{"formula": "Ta4NbMo", "sg": "#123", "xc": "PET-MAD-S 1.6 (machine-learned potential)", "volume [Å³ per atom]": 17.7}
{"formula": "NbRu3Co2Al4", "sg": "#99", "case": "neutral Vac_{Ru} center (next to 8 Al, 2 Co and 4 Ru), 40-atom cell, μ_i = μ_i(pure element)", "xc": "r2SCAN meta-GGA", "defect formation energy [eV]": 1.75}
{"formula": "Mo2WPt6Cu2Ni", "sg": "#38", "xc": "rev-vdW-DF2", "remark": "doubtful: it includes the strain energy of another functional's geometry", "energy of formation [eV per atom]": -0.26}
{"formula": "Hf3RhCo2Al3", "sg": "#189", "case": "(10-10) facet, film thickness 11.9 Å", "xc": "DFT-LDA", "remark": "doubtful: it includes the strain energy of another functional's geometry", "surface energy [J/m²]": 2.40}